Simulation summary

MACE-MPA-0 (machine-learned potential) run on Co₃Pt₂Al₃ in R3̄m finished: volume per atom = 13.4 A^3/atom
PBEsol run on Ti₂AlC MAX phase in P6₃/mmc, uniaxially strained by -1% along [0001] finished: volume per atom = 13.5 A^3/atom
PET-OMat-S (machine-learned potential) run on Ni₃AgCu₄ in P2/m finished: volume per atom = 12.1 A^3/atom
r²SCAN run on PdRu in P3̄m1 finished: volume per atom = 14.2 A^3/atom